DFT results

Formula & System & Functional & Zn-C internuclear distance for the bond formed in going from reactants to products [angstrom] & Zn-C Mayer bond order (bond formed by the reaction) \\
\hline
initial complex of Rh(CH2CHCH2)3 with Zn(C2H5)2 on the gas-phase ligand-exchange pathway to Rh(CH2CHCH2)2(C2H5) + Zn(CH2CHCH2)(C2H5) & singlet & ωB97X-D3(BJ) & 2.72 & 0.13 \\